Simulation summary

* AgAlAsCl7 (space group P63mc): PET-MAD, harmonic (on a structure that the potential relaxed and DFT didn't) lowest optical phonon at Γ (negative if imaginary) by a learned potential -39 cm⁻¹, highest phonon at Γ without the LO shift by a learned potential 558 cm⁻¹, lowest phonon among the waves that double the cell (negative if imaginary) by a learned potential -39 cm⁻¹, most imaginary phonon (negative, or 0 if there is none) by a learned potential -39 cm⁻¹, top of the phonon spectrum by a learned potential 558 cm⁻¹
* VOF (space group Pca21): r²SCAN+U fit to orders, mean field mean-field Curie temperature by the fit to orders 345 K
* MgMoO4 (space group C2/m): r²SCAN+U density 2.66 g/cm³, energy above competing phases 31 meV/atom
* beta-Cr2N (space group P-31m): GGA-PBE shear modulus 128 GPa, Young's modulus 317 GPa [lab value: Young's modulus = 313.8 GPa (hexagonal)]
* LiCaSb (space group Pnma): r²SCAN density 3.80 g/cm³, cohesive energy 3.18 eV/atom
* TlSe-type TlInSe2: r²SCAN+rVV10 theoretical least direct gap 0.92 eV [lab value: smallest direct gap = 1.36 eV (TlSe type, single crystal, forbidden direct transition, extrapolated to zero pressure, optical absorption)]
* Cr3O4F2 (space group P42/mnm): r²SCAN+rVV10 density 4.79 g/cm³, energy above competing phases 36 meV/atom, cohesive energy 5.28 eV/atom, states at Fermi level 0.29 per eV per atom
* KSn2Te3 (space group P-3m1): r²SCAN volume 34.2 Å³ per atom